crystal & symmetry & case & theory & remark & result \\
\hline
monoclinic HfSi2N4 & Cc, #9 & [100] axis strained uniaxially by -1.2% & PBE & - & strain-induced change in total energy 1.285 meV/atom; σ (uniaxial, tension positive) -3.187 GPa \\
monoclinic CoFe3B4 & Pm, #6 & [010] axis strained uniaxially by -3.6% & SevenNet-l3i5 (machine-learned potential) & - & strain-induced change in total energy 5.790 meV/atom; σ (uniaxial, tension positive) -6.291 GPa \\
trigonal GaInNAs & P3m1, #156 & (11-20)-plane biaxial strain: -0.5% & MACE-MPA-0 (machine-learned potential) & - & strain-induced change in total energy 0.370 meV/atom; mean in-plane stress (negative in compression) -0.603 GPa \\
anatase TiO2 & - & +1.5% shear deformation between [110] and [001] & Buckingham (force field) & doubtful: the cell isn't fully relaxed & strain-induced change in total energy 0.229 meV/atom; shear component of the stress tensor 0.200 GPa \\
tetragonal Ni2Co3Fe2 & I4mm, #107 & [110] axis strained uniaxially by +2.4% & PET-OMat-S (machine-learned potential) & - & strain-induced change in total energy 1.466 meV/atom; σ (uniaxial, tension positive) 1.859 GPa \\
tetragonal HfO2 & - & +4.5% shear deformation between [001] and [100] & PBE & - & strain-induced change in total energy 0.396 meV/atom; shear component of the stress tensor 0.253 GPa \\
monoclinic ZnCdMgO3 & Cm, #8 & (001)-plane biaxial strain: -1.5% & PBE & - & strain-induced change in total energy 2.856 meV/atom; mean in-plane stress (negative in compression) -2.115 GPa \\
sellaite (MgF2) & - & [100] axis strained uniaxially by -1.5% & PBE+D3 & - & strain-induced change in total energy 0.682 meV/atom; σ (uniaxial, tension positive) -1.023 GPa \\
W2Se3Te & - & isolated sheet, in-plane uniaxial ε = +0.75%, ⊥ shortest lattice translation & MACE-MPA-0 (machine-learned potential) & - & strain-induced change in total energy 0.562 meV/atom; in-plane uniaxial stress (+ tensile, − compressive) 0.726 N/m \\
Co2PtNi2 & R3m & +2.4% biaxial strain in the (0001) plane, other dimensions held & PET-OMat-S (machine-learned potential) & - & strain-induced change in total energy 20.73 meV/atom; mean in-plane stress (negative in compression) 10.76 GPa \\
wurtzite CdTe & - & [0001] axis strained uniaxially by -0.5% & bond-order (force field) & - & strain-induced change in total energy 0.137 meV/atom; σ (uniaxial, tension positive) -0.256 GPa \\
wurtzite SiGe & P63mc, #186 & (0001)-plane biaxial strain: +3% & PET-OMAD-S (machine-learned potential) & - & strain-induced change in total energy 19.69 meV/atom; mean in-plane stress (negative in compression) 4.729 GPa \\
trigonal Cd2SeTe & P3m1, #156 & (0001)-plane biaxial strain: +1.6% & PBEsol & - & strain-induced change in total energy 3.501 meV/atom; mean in-plane stress (negative in compression) 1.200 GPa \\
orthorhombic Ge4Si & Imma, #74 & (010)-plane biaxial strain: -2% & Tersoff (force field) & - & strain-induced change in total energy 10.54 meV/atom; mean in-plane stress (negative in compression) -3.945 GPa \\
orthorhombic VTi3O8 & Cmmm, #65 & (100)-plane biaxial strain: -1.2% & MACE-MPA-0 (machine-learned potential) & - & strain-induced change in total energy 5.160 meV/atom; mean in-plane stress (negative in compression) -6.631 GPa \\
rhombohedral NaSbTe2 & R-3m, #166 & [0001] axis strained uniaxially by +2.4% & PBEsol & - & strain-induced change in total energy 1.493 meV/atom; σ (uniaxial, tension positive) 0.732 GPa \\
monoclinic Ti4CN3 & C2/m, #12 & (010)-plane biaxial strain: +1% & GFN1-xTB (tight binding) & - & strain-induced change in total energy 2.623 meV/atom; mean in-plane stress (negative in compression) 4.145 GPa \\
orthorhombic Pb4SSeTe2 & Pmm2, #25 & (010)-plane biaxial strain: -0.8% & PBEsol & - & strain-induced change in total energy 1.850 meV/atom; mean in-plane stress (negative in compression) -1.223 GPa \\
trigonal Mo2S3Te & P3m1, #156 & uniaxially strained by +4.5% along [0001], zero transverse strain & PBE+D3(BJ) & - & strain-induced change in total energy 5.760 meV/atom; σ (uniaxial, tension positive) 2.071 GPa \\
trigonal Cd2Mg2Se3Te & P3m1, #156 & (0001)-plane biaxial strain: +1.2% & SevenNet-0+D3(BJ) (machine-learned potential) & - & strain-induced change in total energy 1.832 meV/atom; mean in-plane stress (negative in compression) 0.832 GPa \\
alpha-quartz SiO2 & P3221 & +1.6% biaxial strain in the (0001) plane & LDA & - & strain-induced change in total energy 1.287 meV/atom; mean in-plane stress (negative in compression) 1.282 GPa \\
trigonal SnCdCu2O4 & P-3m1, #164 & (11-20)-plane biaxial strain: +0.8% & LDA & - & strain-induced change in total energy 1.026 meV/atom; mean in-plane stress (negative in compression) 1.615 GPa \\
tetragonal NbP & I41md, #109 & [001] axis strained uniaxially by -1.5% & PBEsol & - & strain-induced change in total energy 2.640 meV/atom; σ (uniaxial, tension positive) -3.503 GPa \\
Sn6MgZnO8 & - & sheet, +4% biaxial strain in its plane & CHGNet 0.3.0 (machine-learned potential) & - & strain-induced change in total energy 16.90 meV/atom; mean in-plane 2D stress (positive = tensile) 1.693 N/m \\
orthorhombic SnGe & I212121, #24 & (001)-plane biaxial strain: -1.6% & GFN1-xTB (tight binding) & - & strain-induced change in total energy 3.399 meV/atom; mean in-plane stress (negative in compression) -1.241 GPa \\
tetragonal Ti3SrBa2O9 & P4/mmm, #123 & [001] axis strained uniaxially by +1% & MACE-MPA-0 (machine-learned potential) & - & strain-induced change in total energy 0.896 meV/atom; σ (uniaxial, tension positive) 2.209 GPa \\
Hf3Zr3N4 & C2/m & -1.5% uniaxial strain along [001] & PET-OMAD-S (machine-learned potential) & - & strain-induced change in total energy 2.654 meV/atom; σ (uniaxial, tension positive) -4.131 GPa \\
NiO & - & isolated sheet, in-plane uniaxial ε = +2.4%, ⊥ shortest lattice translation, other dimensions kept constant & rigid-ion Morse (force field) & - & strain-induced change in total energy 8.044 meV/atom; in-plane uniaxial stress (+ tensile, − compressive) 2.524 N/m \\
monoclinic AlSc3N4 & C2/m, #12 & (001)-plane biaxial strain: -0.8% & PBEsol & - & strain-induced change in total energy 2.062 meV/atom; mean in-plane stress (negative in compression) -3.952 GPa \\
Zn3S2Te & I-4m2 & -4.5% biaxial strain in the (001) plane & Stillinger-Weber (force field) & - & strain-induced change in total energy 39.86 meV/atom; mean in-plane stress (negative in compression) -5.800 GPa \\
Sc4InN5 & Immm & +0.75% biaxial strain in the (100) plane & PET-OMat-S+D3(BJ) (machine-learned potential) & - & strain-induced change in total energy 1.686 meV/atom; mean in-plane stress (negative in compression) 3.162 GPa \\
trigonal GeSiCSn & P3m1, #156 & (0001)-plane biaxial strain: +2.4% & PBEsol & doubtful: it includes the strain energy of another functional's geometry & strain-induced change in total energy 28.62 meV/atom \\